Computed values

formula	symmetry	case	functional	result	experiment
Co$_3$Ni$_2$Si$_{10}$	C2/m	-	DFT (PBEsol)	mean density of states in a window of roughly ±0.4 eV centred on E$_F$ 0.212 states/eV per atom; G$_H$ 82.61 GPa; Young's modulus (Voigt–Reuss–Hill average) 216.0 GPa; isotropic Poisson ratio (VRH) 0.307; polycrystalline longitudinal elastic wave velocity v$_l$ 7.670 km s⁻¹; isotropic aggregate V$_S$ 4.045 km s⁻¹	-
Ni2GeSi	Pm	-	DFT (PBE)	mean density of states in a window of roughly ±0.4 eV centred on E$_F$ 0.331 states/eV per atom	-
MnP-type NiSi	-	-	DFT (PBE)	mean density of states in a window of roughly ±0.4 eV centred on E$_F$ 0.289 states/eV per atom	-
In$_3$Na$_5$O$_4$	C2/m	-	DFT (PBE)	mean density of states in a window of roughly ±0.4 eV centred on E$_F$ 0.236 states/eV per atom	-
NbCo	Pm-3m	uniaxially strained by +1% along [111]	AM05	mean density of states in a window of roughly ±0.4 eV centred on E$_F$ 1.272 states/eV per atom; maximum spin magnetic moment on a single atom 1.020 μB	-
Nb2TiCrN4	P2/m	-	DFT (PBEsol)	mean density of states in a window of roughly ±0.4 eV centred on E$_F$ 0.546 states/eV per atom; maximum spin magnetic moment on a single atom 2.299 μB	-
Cr$_3$Se$_4$	C2/m	ferromagnetic (010) planes stacked antiferromagnetically	DFT (LDA)	mean density of states in a window of roughly ±0.4 eV centred on E$_F$ 0.510 states/eV per atom; maximum spin magnetic moment on a single atom 3.111 μB; energy relative to the FM-initialized state -30.40 meV per Cr atom	Cr3Se4 (C2/m): ordered moment 3 μB (for Cr, 4.2 K, Cr II site)
Ag$_2$Co$_2$AlGaO$_6$	Pmm2	ferromagnetically ordered	DFT (PBEsol)	mean density of states in a window of roughly ±0.4 eV centred on E$_F$ 0.445 states/eV per atom; electron spin polarization in an energy window around E$_F$ -90.68 %; maximum spin magnetic moment on a single atom 2.521 μB	-
Ta$_4$Co$_7$Cu	C2/m	-1% (100) biaxial strain	DFT (PBE)	mean density of states in a window of roughly ±0.4 eV centred on E$_F$ 1.344 states/eV per atom	-
WAsI	Pm	-4.5% (001) biaxial strain	r²SCAN+D3(BJ)	mean density of states in a window of roughly ±0.4 eV centred on E$_F$ 0.451 states/eV per atom; strain energy 56.85 meV atom⁻¹; average in-plane normal stress (+ tensile, − compressive) -9.072 GPa	-
Ag9In5	P3m1	-	vdW-DF-C09	mean density of states in a window of roughly ±0.4 eV centred on E$_F$ 0.343 states/eV per atom	-
CaCu3Ru4O12	Im-3	-	DFT (PBE)	mean density of states in a window of roughly ±0.4 eV centred on E$_F$ 0.727 states/eV per atom; electron spin polarization in an energy window around E$_F$ -0.04 %; maximum spin magnetic moment on a single atom 0.709 μB	-